Crystal & Symmetry & Case & Functional & Density of states within about 0.4 eV of the Fermi energy [states/eV per atom] \\
\hline
Ca3Cu7Ga2 & C2/m, monoclinic & neutral antisite copper on the gallium sublattice, calculated in a cell of 36 atoms & r²SCAN+rVV10 & 0.448 \\
Hf2TiMo3N6 & P1, triclinic & neutral vacancy on the hafnium sublattice (site 1 of 2), calculated in a cell of 36 atoms & HSE06 & 0.230 \\
MgAg3Ga3 & R-3, rhombohedral & neutral vacancy on the magnesium sublattice, calculated in a cell of 28 atoms & HSE12s & 0.242 \\
Ba8Pd3Cu & R-3m, rhombohedral & neutral native palladium interstitial, calculated in a cell of 24 atoms & r²SCAN+D3(BJ)-ATM+SOC & 0.670 \\